DFT results

According to B2GP-PLYP-D3(BJ)//ωB97X-D3(BJ), the gas-phase dissociation BMeF → BF + CH3 (remark: not checked against measurements) has a BDE(0 K) of 2.17 eV.
At the ωB97M-V//ωB97X-D3(BJ) level, the gas-phase dissociation Te(vinyl)Cl → TeCl + C2H3 (remark: not checked against measurements) shows a BDE(0 K) of 2.57 eV.
At the r2SCAN-D4//ωB97X-D3(BJ) level, the gas-phase dissociation SiMe(NH2)2 → SiMe(NH2) + NH2 (remark: not checked against measurements) shows a BDE(0 K) of 2.91 eV.
According to B2GP-PLYP-D3(BJ)//ωB97X-D3(BJ), the gas-phase dissociation Al(nPr)Cl2 → AlCl2 + nPr (remark: not checked against measurements) has a BDE(0 K) of 3.31 eV.
At the ωB97M-V//ωB97X-D3(BJ) level, the gas-phase dissociation Si(nPr)F3 → SiF3 + nPr (remark: not checked against measurements) shows a BDE(0 K) of 4.26 eV.
At the B2GP-PLYP-D3(BJ)//ωB97X-D3(BJ) level, H atom loss from gaseous GaH(NH2)2 to form Ga(NH2)2 (remark: not checked against measurements) shows a BDE(0 K) of 3.49 eV.
According to ωB97M-V//ωB97X-D3(BJ), vapor-phase Mo(PF3)2 splitting into neutral Mo(PF3) and PF3 fragments (remark: not checked against measurements; a ground state's spin is unsure) has a BDE(0 K) of 1.48 eV.
At the ωB97M-V//ωB97X-D3(BJ) level, F atom loss from gaseous WFCl3 to form WCl3 (remark: not checked against measurements) shows a BDE(0 K) of 5.08 eV.